Simulation summary

When Tl2Mg5 [Ibam, no. 72] is calculated with DFT (r2SCAN), the perceptual lightness L* is 91, the CIELAB red-green coordinate a* is 0.00, the CIE b* is 1 and the CIELAB chroma is 1.